Simulation summary

Task: estimate the rev-vdW-DF2 result for Rh(CH2CHCH) adsorbed on Si-terminated MnP-type RhSi(011) (axes b < a < c).
Answer: nearest-neighbour Rh_ads–Si_surf distance 2.27 Å, d_min(Rh_ads-Rh_surf) 2.69 Å, nearest-neighbour C_ads–Si_surf distance 1.87 Å, nearest-neighbour C_ads–Rh_surf distance 2.20 Å, maximum C-H bond length within the adsorbate 1.10 Å and maximum Rh-C bond length within the adsorbate 2.41 Å